| Formula | System | Method | Remark | Result |
|---|---|---|---|---|
| hydroxylated monoclinic HfO₂(-111) with terminal and bridging OH densities of 2.3 and 2.3 nm⁻² respectively | band of the bend of OH bonded to two Hf (the 2nd highest in wavenumber of 3 such; one mode per cell) at the reacting site after the step O-H* + HfCl4 → O-HfCl3* + HCl, 1.3 nm² cell | DFT-PBEsol | such values missed their lab check in r2SCAN+rVV10; the product may have lower forms | harmonic normal-mode frequency 1029 cm^-1 |
| amorphous InGaZnO₄ surface model (OH coverage = 6.9 nm⁻²) | band of the skeletal bend at N bonded to two C and Si (mixed with the skeletal bend at Si bonded to two C, N and O; one mode per cell) at the reacting site before the step O-H* + O-SiMe2(NMe2)* → (O)2SiMe2* + HNMe2 (earlier: SiMe2(NMe2)2 binds at O-H and loses NMe2 as HNMe2), 1.2 nm² cell | rev-vdW-DF2 | such values missed their lab check in r2SCAN+rVV10; one small patch, and a learned potential made the glass | harmonic normal-mode frequency 380 cm^-1 |
| (101)-oriented alpha-cristobalite SiO₂ with 4.9 Q3 Si-OH surface sites per nm² | band of the Si-O stretch of O bonded to Mo and Si (mixed with the Mo-O stretch of O bonded to Mo and Si; rock of CH3 bonded to C; one mode per cell) at the reacting site after the step O-MoCl4* + AlEt3 → O-MoEtCl3* + AlEt2Cl (earlier: MoCl5 binds at O-H and loses Cl as HCl), 1.6 nm² cell | r2SCAN+rVV10 | such values missed their lab check in r2SCAN+rVV10; the product may have lower forms | harmonic normal-mode frequency 946 cm^-1 |
| Ir(111) with no preadsorbed species | band of the antisymmetric C-H stretch of CH3 bonded to N (2 modes per cell) at the reacting site before the step SiMe3* → SiMe2* + Me* (earlier: SiMe3(NMe2) dissociates at its bond to NMe2), 1.0 nm² cell | DFT-PBEsol | such values missed their lab check in r2SCAN+rVV10 | intensity-weighted centroid of the harmonic frequencies 2998 cm^-1 |
| clean (2 × 1) Si(001) surface | band of the Si-Ge stretch of GeH2 bonded to C and Si (mixed with the motion of the slab's own bonds; rock of GeH2 bonded to C and Si; one mode per cell) at the reacting site after the step GeH3CH3(g) → GeH2CH3* + H* (at the two atoms of one dimer (bare Si and bare Si)), 2.4 nm² cell | DFT-PBEsol | the product may have lower forms; less sure, as it couples to atoms that were held | harmonic normal-mode frequency 392 cm^-1 |
| Ru(0001) + 1/4 ML O (hcp hollows, 2×2) | band of the symmetric Ru-O stretch of O bonded to three Ru (4 modes per cell), 1.0 nm² cell | DFT-PBEsol | such values missed their lab check in r2SCAN+rVV10 | intensity-weighted centroid of the harmonic frequencies 529 cm^-1 |
| β-Si₃N₄(0001) with 6.0 NH₂/nm² and 6.0 NH/nm² | band of the wag of NH2 bonded to Hf and Si (the 3rd highest in wavenumber of 3 such; one mode per cell) at the reacting site after the step N-HfCl3* + N2H4 → N-HfCl2(NHNH2)* + HCl (earlier: HfCl4 binds at N-H and loses Cl as HCl), 1.5 nm² cell | rev-vdW-DF2 | such values missed their lab check in r2SCAN+rVV10; the product may have lower forms; less sure, as it couples to atoms that were held | harmonic normal-mode frequency 736 cm^-1 |